Simulation summary

ReTe4W (P-6m2), at the lattice parameters of TiReTe4 by rev-vdW-DF2 => mean distance to the closest neighbouring atom 2.731 angstrom, average distance from the W site to its 6 nearest neighbors 2.761 angstrom
CoMnPt (I4mm) by DFT (PBEsol) (remark: doubtful) => mean distance to the closest neighbouring atom 2.467 angstrom, a 2.922 angstrom, lattice parameter c 8.851 angstrom, average distance from the Pt site to its 10 nearest neighbors 2.655 angstrom
Ge2N8Si3Sn (C2), +2% biaxial strain in (001), no Poisson relaxation by DFT (PBEsol) => mean distance to the closest neighbouring atom 1.792 angstrom, minimum distance from Sn to its nearest neighbors 2.007 angstrom, longest Sn–neighbour distance in the first coordination sphere 2.008 angstrom
FeMnPt (P3m1), at the lattice parameters of MnFeNi by DFT (PBEsol) => mean distance to the closest neighbouring atom 2.306 angstrom, average distance from the Pt site to its 12 nearest neighbors 2.482 angstrom